Computed values

Task: estimate the HSE06 on r2SCAN geometries result for an O atom (bonded to 1 In and 2 Ga; 3.24 Å from the defect) at interstitial H (charge +1; as a hydroxyl; nearest metals Zn at 2.4 Å, In at 2.6 Å, Ga at 2.6 Å, In at 2.8 Å and In at 2.9 Å) in InGaZnO4 (amorphous, quench rate = 270 K/ps) (remark: such values missed their lab check; a learned potential made the glass).
Answer: ¹⁷O QCC (C_Q) 3.86 MHz